Computed values

- aminated monoclinic HfO2(001), with 3.8 bridging NH2 and 3.8 bridging OH per nm², then modified (added HCl: 1.9 per nm²), recoil ejection of Cl from the surface, single trajectory, Cl bonded to 2 Hf atoms of the slab and 0.96 Å lower than the highest atom, given 6.975 eV of kinetic energy along the outward normal, 1.06 nm² supercell, T = 0 K: r2SCAN molecular dynamics sphere-integrated magnetic moment on the Cl after 8.68 fs 0.00 μB, sphere-integrated magnetic moment on the Cl after 17.68 fs 0.00 μB, sphere-integrated magnetic moment on the Cl after 26.68 fs 0.00 μB, sphere-integrated magnetic moment on the Cl after 35.68 fs 0.00 μB, sphere-integrated magnetic moment on the Cl after 46.18 fs 0.00 μB, sphere-integrated magnetic moment on the Cl after 55.18 fs 0.00 μB